LDA (VWN) predicts that a Ga atom occupying a Pt lattice site (Ga_Pt) in NiPtFe (space group P3m1, No. 156) (x_Ga = 25%) has a density of states within about 0.4 eV of the Fermi level of 1.027 states/eV per atom, a spin polarisation near the Fermi level of -35.83 %, a net spin moment of the cell of 13.42 μB and a largest spin moment on one atom of 2.615 μB. PET-OMat-S (machine-learned potential) gives a Bi atom occupying a Si lattice site (Bi_Si) in Ge3Si3N8 (space group R3, No. 146) (1 out of 6) a substitution energy of 5.8 eV. DFT (LDA) predicts that Al2Ni (space group P-3m1, No. 164) has a density of states within about 0.4 eV of the Fermi level of 0.442 states/eV per atom. DFT-r2SCAN predicts that ThOs2B2 (space group Fddd) has a lattice constant a of 6.594 Å, a lattice constant b of 9.075 Å and a lattice constant c of 10.13 Å. DFT-PBE predicts that a (100)-oriented surface of CdK2SiSe4 (space group I-4, No. 82) (thickness t = 11.3 Å) has an electron affinity of 3.5 eV. r2SCAN+rVV10 predicts that GeSb2Te4 (space group R3m, No. 160) has a lattice constant a of 4.248 Å and a lattice constant c of 42.01 Å. DFT-PBEsol gives a (100)-oriented surface of CoVSi (space group Pnma, No. 62) (thickness t = 5.9 Å) (remark: doubtful) a density of states within about 0.2 eV of the Fermi level of 0.772 states/eV per atom. DFT-r2SCAN predicts that a (010)-oriented surface of Sn2Si2Ge3C (space group Cm, No. 8) (thickness t = 7.8 Å) (remark: doubtful: it includes the strain energy of another functional's geometry) has a surface energy of 0.6 J/m².